Computed values

formula & space group & case & functional & remark & result \\
\hline
Si-H scission by OH⁻ (aq., Si(GeH₃)(SiH₃)(OH)-H cluster for SiGe) & - & 3 further explicit waters, etchant at 1 mol/L, associative path & ωB97M-V/SMD//B3LYP-D4 & this method missed its lab check & overall free-energy barrier ΔG‡ (25 °C, largest climb from the reactants or any earlier minimum) 50.5 kJ mol⁻¹; lg(k/s⁻¹) per bond from Eyring theory at 25 °C and c(etchant) = 1 mol/L 3.9; log k2 (Eyring, per bond, k2 in M⁻¹ s⁻¹, 25 °C, infinite dilution) 6.3 \\
O vacancy in low-density a-InGaZnO₄ (density 4.75 g/cm³) & - & 168-atom sample no. 5, Fermi level at the conduction band minimum, against ½O2 & DD-PBE0 & a learned potential made the glass; not checked against measurements & minimum formation energy among the sites for charge +2 4.46 eV; minimum formation energy among the sites for charge 0 2.72 eV \\
diamond cubic Si & Fd-3m & Ir on Si's site, charge +1 & r²SCAN & - & iridium–silicon distance for the 4 closest silicon neighbors 2.33 angstrom; Ir–Si bond-stretching force constant (4 nearest Si neighbours) 10.1 eV/Å² \\
pristine (100) surface of TiN & - & reaction MoOF4 → MoOF4* (between the inhibitors) at a full inhibitor layer of butanethiol (bound by BuSH → C4H9S* + ½ H2; 5.6 per nm²), less one molecule per cell,, 1.78 nm² cell, gas at 10 Pa & transition-state theory on rev-vdW-DF2//r2SCAN+rVV10 & not checked against measurements; from a constrained structure, not a true saddle; other bonds change too; the adsorbed precursor is ionized, so this holds only at about one per cell; the product can fall back, so it assumes a further step that takes 1 s; the reference layer relaxed to a lower form; the top may be a constrained point on the way into the layer; with estimated vibrations & log10(r_net / s⁻¹) per site at 250 °C, competing reactions neglected -2.5; log10(r_net / s⁻¹) per site at 400 °C, competing reactions neglected -5.1; log10(r_net / s⁻¹) per site at 550 °C, competing reactions neglected -6.7 \\
corundum (Al₂O₃) & - & Ir_Al center, net spin 1 μB at charge +1 and 0 μB at charge 0 & DD-r2SCAN & such values missed their lab check & Eem for electron capture at q = +1 (vertical, if radiative) 5.79 eV; vertical optical transition energy for electron ionization at q = 0 7.89 eV; vertical optical emission energy, defect to valence band, charge 0 before capture 2.26 eV; vertical excitation energy from the VBM to the defect level, initial charge state +1 4.35 eV \\
SiH₃CH₃* dissociation to CH₃* and SiH₃* on the Si termination of ZrSi₂(021) (c < a < b setting) & - & - & rev-vdW-DF2 & - & length of the breaking C-Si bond in the transition state 2.24 angstrom; magnitude of the imaginary vibrational wavenumber at the saddle point, slab kept rigid 179 1/cm; Bader charge on the adsorbate in the transition state (net) -0.45 e; ZPE difference between transition state and initial state -0.04 eV \\
pristine (111) facet of Au & - & ordered monolayer of the thiol C11H25NS (R-SH → RS* + ½ H2, R = 11-aminoundecyl), 3.92 molecules per nm², 2 per cell & BEEF-vdW on rev-vdW-DF2 geometries & not checked against measurements; without the metal adatoms that real thiolates bind; without the herringbone reconstruction & energy change per molecule on reaction of the gas with the uncoated surface (negative if energy is released) -0.82 eV \\
gas-phase dissociation GaCl3(NCMe)⁺ → GaCl2(NCMe)⁺ + Cl & - & NCMe: acetonitrile & ωB97M-V//ωB97X-D3(BJ) & not checked against measurements & energy change on dissociation at 0 K 0.84 eV \\
fcc Rh(111) / 1 atomic plane of bcc Ta(110) / fcc Rh(111) junction & - & listed from the bottom up, matched at 11:9:11 surface cells, strained by up to 0.4%, each crystal's close-packed rows turned from the last one's by 5° then 5°, the two leads twinned & r²SCAN & this method missed its lab check; an idealized interface; it has moments that may be an artifact & adhesion energy of the Ta/upper Rh interface 5.88 J m-2 \\
aqueous Si-N acid hydrolysis of Si(OH)₃-NHSiH₃ (SiN cluster model) with H₃O⁺ & - & 3 further explicit waters, etchant at 1 mol/L, associative path & DLPNO-CCSD(T)/CBS//B3LYP-D4 plus ωB97M-V/SMD solvation & this method missed its lab check; ωB97M-V's Si-N barriers are far below those from measured etch rates & overall free-energy barrier ΔG‡ (25 °C, largest climb from the reactants or any earlier minimum) 48.2 kJ mol⁻¹; lg(k/s⁻¹) per bond from Eyring theory at 25 °C and c(etchant) = 1 mol/L 4.3 \\
solid C2H8OSi (SMILES COC[SiH3]) & - & molecular crystal, space group Pna21, 8 formula units per primitive cell & rev-vdW-DF2 & - & mass per unit volume 1.081 g cm⁻³; shortest unit-cell edge 4.444 angstrom; second largest of the lattice parameters a, b and c 7.214 angstrom; longest lattice parameter 29.209 angstrom \\
cubic GaSb & - & Si_Sb center, charge -1, no free-carrier scattering, 1e20 defects/cm³ & r2SCAN + T-matrix and Boltzmann transport & this method missed its lab check on dopants that give free carriers; the defect's scattering is probably a little low & phonon thermal conductivity kph at 300 K for a Casimir length of 20 nm 3.86 W/m-K; phonon thermal conductivity kph at 300 K for a Casimir length of 100 nm 8.34 W/m-K; phonon thermal conductivity kph at 300 K for a Casimir length of 1000 nm 17.1 W/m-K \\
a-SiO₂ (4.1 OH/nm²) & - & band of the rock of CH2 bonded to C and Si (mixed with the rock of CH2 bonded to two C; the lower in wavenumber of 2 such; one mode per cell) at the reacting site after the step O-H* + Si(nPr)(OMe)3 → O-Si(nPr)(OMe)2* + MeOH, 1.5 nm² cell & rev-vdW-DF2 & not checked against measurements; one small patch, and a learned potential made the glass; the product may have lower forms; less sure, as it couples to atoms that were held & per-cell infrared absorption intensity for light polarized normal to the surface 6.8 km/mol \\
a regular O atom near the interface of amorphous Al2O3 on amorphous InGa3Zn2O8 & - & 2.8 Å into the amorphous InGa3Zn2O8 from interface 2, total charge +1, reaction: O-H → H on another O, sought towards the channel's middle & HSE06 + transition-state theory with a kT/h prefactor & one path at one site in one model; not checked against measurements & log10 of the zero-point-energy-corrected forward reaction frequency in Hz (s⁻¹) at 125 °C 10.0; log10 of the zero-point-energy-corrected forward reaction frequency in Hz (s⁻¹) at 400 °C 11.4 \\
amorphous oxide of Ga and Zn in the atomic ratio 5:1 & - & O atom (bonded to 3 Ga and 1 Zn at 1.95 to 2.25 Å), defect-free, quenched sample 1 & r²SCAN & such values missed their lab check; a learned potential made the glass; the sign means little, as η is near 1 & ¹⁷O QCC (C_Q) -2.72 MHz; quadrupolar asymmetry parameter ηQ 0.92 \\
elementary step HN(CH₃)₂* + * → N(CH₃)₂* + H* on Ir(111) & - & - & rev-vdW-DF2 & this method missed its lab check & ETS − EIS, with the adsorbed reactant as initial state 1.09 eV; transition-state energy relative to the gas-phase reactant -0.47 eV \\
SiO₂ on the Si₃N₄ substrate in model 2 & - & N atom (bonded to 2 Si at 1.62 to 1.63 Å with an angle of 127°; 0.0 Å from the defect's centre; 5.1 Å into the amorphous Si3N4 from the interface) at an N dangling bond (backed by two Si) (charge -1; 5.1 Å into the amorphous Si3N4 from the interface) in a stack & HSE & one small model of the interface & ground-state N partial charge from intrinsic atomic orbitals -1.19 e \\
intermediate in the aqueous oxidation of the Si-H bond of SiF3-H by HO2⁻ & - & 3 further explicit waters, etchant at 1 mol/L, multistep oxidation; at this point: adduct & B3LYP-D4/C-PCM & - & internuclear distance of the scissile Si–H bond to the leaving group 1.482 angstrom; interatomic distance between Si and O in the new bond 1.769 angstrom; angle between the newly bound group and the leaving group at the reaction center 83 degrees \\
bare Ru(0001) versus β-Si3N4(0001) with 6.0 OH and 6.0 NH per nm² & - & initial uptake of tricarbonyl(trimethylenemethane)ruthenium after the inhibitor 3-hexyne (100 Pa; a layer with a one-molecule gap in each cell wherever it stays), precursor at 10 Pa & transition-state theory on rev-vdW-DF2//r2SCAN+rVV10 (no better than guessing on published processes) & this method missed its lab check on sticking probabilities; first steps on ideal surfaces, not a film's selectivity; the slab has a lower form; this approach missed its lab check on selectivity; uptake on Ru(0001) is rough; uptake on hydroxylated Si3N4 may be too low & lg of the uptake rate on Ru(0001) relative to that on hydroxylated Si₃N₄, at 150 °C -0.5 \\
Ru(0001), with a quarter layer of O in hcp hollows (2×2) & - & surface O atom (bonded to 2 Ru, and to Ge of the adsorbate; 0.5 Å above the adsorbate-free surface's top heavy atom) beside reacted GeCl4 (split into Cl2Ge (on O and Ru) and 2 × Cl (on Ru)), coverage 0.99 per nm² & r2SCAN on r2SCAN+rVV10 geometries & other products may be lower & ground-state QTAIM charge of O -1.06 e; q_Bader(O) with the core hole (hole charge included) -0.75 e \\
elementary step SiO* → O* + Si* on the (100) surface of CoSi terminated by both Co and Si & - & - & RPBE//rev-vdW-DF2 & the top lies below the separated reactants or products & ETS − EIS, with the adsorbed reactant as initial state 0.49 eV; transition-state energy relative to the gas-phase reactant -1.47 eV \\
amorphous Ga-Zn oxide (Ga:Zn = 1:1) & - & Ga atom (bonded to 4 O; 3.85 Å from the defect) at an O vacancy (charge 0; the missing O was bonded to 3 Ga; nearest metals Ga at 1.5 Å, Ga at 1.7 Å, Ga at 2.7 Å, Zn at 3.1 Å and Zn at 3.2 Å) & HSE06 on r2SCAN geometries & such values missed their lab check; a learned potential made the glass; the sign means little, as η is near 1 & ⁷¹Ga QCC (C_Q) 15.6 MHz \\
oxygen vacancy close to the interface between amorphous SiO₂ and (2̄01) β-Ga₂O₃ & - & 1.0 Å into the β-Ga2O3 from interface 1, total charge +1, reaction: H in the O vacancy → the vacancy + H on a nearby anion & HISS & one path at one site in one model; not checked against measurements & forward reaction barrier 1.84 eV; reverse activation energy 2.60 eV; energy difference between final and initial states, E_f − Ei -0.75 eV \\
water-induced Si–O bond scission in aqueous Si(OH)₃-OSi(OH)F₂ (a molecular model of SiO₂) & - & 3 further explicit waters, in pure water, associative path & ωB97M-V/C-PCM//B3LYP-D4 & this method missed its lab check & G(reactant complex) − G(separated reactants) at 25 °C 2.1 kJ mol⁻¹; Gibbs free energy change for forming the intermediate adduct from the separated reactants at 25 °C 76.1 kJ mol⁻¹; Gibbs free energy of the product complex relative to the separated reactants at 25 °C 17.9 kJ mol⁻¹ \\
wurtzite ZnO & - & Be_Zn center, neutral, 1e20 defects/cm³ & HSE06 (partly with r2SCAN force constants) + T-matrix and Boltzmann transport & the same calculation in r2SCAN missed its lab check & average phonon-defect relaxation rate 1/τ at 1.5 THz, force-constant change only 1.0 ns⁻¹; average phonon-defect relaxation rate 1/τ at 2 THz, force-constant change only 2.6 ns⁻¹; average phonon-defect relaxation rate 1/τ at 3 THz, force-constant change only 17 ns⁻¹; average phonon-defect relaxation rate 1/τ at 4 THz, force-constant change only 35 ns⁻¹ \\
L21 AlHfNi₂ & - & - & RPBE & not checked against measurements & squared free-carrier (Drude) plasma energy 21.1 eV² \\
gaseous MoCl(NH2) & - & name: amidochloromolybdenum & CCSD(T)//ωB97X-D3(BJ) & not checked against measurements & VIE 8.13 eV; adiabatic ionisation energy 7.70 eV; vertical electron affinity (VEA) 0.88 eV \\
β-Si₃N₄ & - & (Mg_Si–Ti_Si) defect complex, charge -2, C1 symmetry, local vibrational mode: the 4th highest of 4, mostly of atoms other than the defect's Mg, in a phonon gap & r²SCAN & - & fractional contribution to the kinetic energy of the mode from one nitrogen atom located 1.95 Å from the defect magnesium 0.36; mode KE fraction on one nearby Ti 0.11; mode kinetic energy fraction on the larger contributor of 2 nearby Si atoms 0.08; KE(defect Mg)/KE(mode) 0.03; fraction of the mode's kinetic energy on a nearby Si atom (smaller contribution of 2 such atoms) 0.03 \\
one adsorbed Cu atom at a B-type step (triangular microfacet) of Cu(111) with an alternating Cu–Si step edge & - & - & r2SCAN+rVV10 & the added element's arrangement is assumed & adsorption energy difference between the foot of the step and the terrace (step minus terrace, negative if the step is favored) -0.657 eV \\
gas-phase reaction SiH3CH2CHCH2 → CH3CHCH2 + SiH2 & - & - & r2SCAN+rVV10//PBE0-D3(BJ) & the same calculation in ωB97M-V missed its lab check on main-group barriers & ΔH‡(298 K), single step 260.9 kJ mol⁻¹ \\
amorphous In-Ga-Zn-O (In:Ga:Zn = 4:2:3) & - & O atom (bonded to 1 In, 2 Ga and 1 Zn; 2.81 Å from the defect) at an O vacancy holding two H (charge +2; as one H on metal and a hydroxyl; the missing O was bonded to 1 In, 1 Ga and 2 Zn; nearest metals Ga at 1.8 Å, Zn at 2.1 Å, In at 2.5 Å, Zn at 2.9 Å and Zn at 3.5 Å) & r²SCAN & not checked against measurements; a learned potential made the glass; without the cell's charged background, about 0.2 eV higher per unit of positive charge; with the core hole its sign may differ & initial-state contribution to the O 1s binding energy shift from the average over O atoms in the defect-free film 0.84 eV; O 1s binding energy shift in the initial-state approximation, relative to the same atom without the defect 0.82 eV \\
antiparallel HfS₂ bilayer at the midpoint of the sliding path from AbC AcB to AbC BaC & - & under a vertical pressure of 8 GPa, sites lettered from the bottom, anions in capitals & HSE06-D3(BJ) on r2SCAN+rVV10 geometries & not checked against measurements; sensitive to the layer spacing, which this method didn't relax & H − H(AbC AcB) 63.11 meV per unit cell \\